Computed values

When the Al3 Co1 Cu1 Ni1 (110) surface (space group P4mm) (4.1 Å thick film) is calculated with HSE06, the calculated bandgap is 0.00 eV.
We ran HSE06 on the As1 Mn1 O8 Y2 (100) surface (space group I-4m2) (10.6 Å thick film) and found that its calculated bandgap is 2.96 eV.
When bulk ZnTe (zinc blende, F-43m) is measured, the band gap is 2.25 eV. When the (11-20) surface of ZnTe (space group P6422) (5.0 Å film) is calculated with HSE06, the calculated bandgap is 1.89 eV.
When the Pd2 Sn3 (0001) surface (space group P63/mmc) (6.5 Å thick film) is calculated with HISS, the calculated bandgap is 0.00 eV.
We ran r2SCAN+D3(BJ)+SOC on the (110) surface of Mg2YAg (space group F-43m) (9.9 Å film) and found that its calculated bandgap is 0.00 eV.
We ran HISS on a (001)-oriented slab of Co2 Pt1 (approx. thickness 11 Å, Ni instead of the outermost Co) and found that its calculated bandgap is 0.00 eV.
When the Cd2 Hg1 Te3 (010) surface (space group Cc) (6.9 Å thick film) is calculated with r2SCAN, the calculated bandgap is 1.57 eV.
When the Ge2 Si3 (110) surface (space group C2/c) (H-terminated 9.4 Å slab) is calculated with N12-SX, the calculated bandgap is 2.09 eV.